At the DFT (r2SCAN) level, La8RuRh5 (I-4) shows an E_f of -0.65 eV/atom. At the r2SCAN+rVV10 level, monoclinic In₂SnSe₄ (C2/m) shows an interband transition threshold of 0.79 eV, a percentage of solar radiation absorbed by an opaque slab of 64 %, a daylight transmission at 10 nm thickness of 42 %, a width of the hyperbolic frequency range of 0.00 eV and an absorptive part ε2 of the interband dielectric function averaged from 800 to 2500 nm of 4.8. According to r2SCAN+rVV10, orthorhombic C₆H₇O₂P (Pna2₁) has a calculated Eg^dir of 4.31 eV. According to DFT (r2SCAN), orthorhombic HfPdAl₂ (Cmcm) has an interband part of Im ε(ω) at a photon energy of 3 eV of 12 and an interband part of Im ε(ω) at a photon energy of 5 eV of 10. According to DFT (r2SCAN), monoclinic La₂MgNi₂Al₃ (Cm) has a reflectivity at 450 nm of 54 %, a reflectivity at 550 nm of 57 %, a reflectivity at 633 nm of 55 % and a reflectivity at 650 nm of 55 %. At the r2SCAN+rVV10 level, C7H10N2O6 (C2/c) shows a principal component of the electric field gradient at the nitrogen site of -7.04 ×10²¹ V/m², a ηQ(N) of 0.39, a N NQCC (absolute value) of 3.48 MHz and a N NQR frequency ν_NQR (highest line) of 2.95 MHz. According to DFT (r2SCAN), Y4Ni3Ir (Pmm2) has a C_abs/V of a small sphere in water (400–700 nm) of 16 μm²/μm³ and a C_abs/V of a small sphere in water (700–1350 nm) of 4.4 μm²/μm³. At the r2SCAN+rVV10 level, tetragonal CaSbSe₂F (P4/nmm) shows a mass per unit volume of 5.02 g/cc. According to DFT (r2SCAN), trigonal HfRh₂P₂ (P-3m1) has an E_f of -1.06 eV/atom. At the DFT (r2SCAN) level, orthorhombic SrLaGe₃ (Cmcm) shows a reflectivity at 450 nm of 44 %, a reflectivity at 550 nm of 39 %, a reflectivity at 633 nm of 47 % and a reflectivity at 650 nm of 50 %. According to DFT (r2SCAN), orthorhombic Cu₅Sn (Cmmm) has an interband part of Im ε(ω) at a photon energy of 3 eV of 10 and an interband part of Im ε(ω) at a photon energy of 5 eV of 7.3. At the DFT (r2SCAN) level, monoclinic BaLa₂Co (C2/m) shows a minimum lanthanum–cobalt bond distance d_min of 2.67 angstrom and a smallest barium–barium separation d_min of 4.13 angstrom.